Formula  Symmetry  Functional  Enthalpy of formation [eV atom⁻¹]
Zr3Rh3Sn2Si  P-62m  GGA-PBE  -0.7
orthorhombic BaTiS<sub>3</sub>  C222<sub>1</sub>  r2SCAN+rVV10  -2.0
K2LiRhCl6  P-3m1  r2SCAN+rVV10  -1.7
Rb2CaH4  I4/mmm  GGA-PBE  -0.3
MnPd3O4  Pm-3n  r2SCAN+U  -0.9
monoclinic LaTiTaO<sub>6</sub>  C2  r²SCAN  -3.5
trigonal Si<sub>8</sub>C<sub>5</sub>N<sub>4</sub>  P31m  GGA-PBE  -0.5
CaSnO2(OH)2  P21/c  r2SCAN+rVV10  -2.0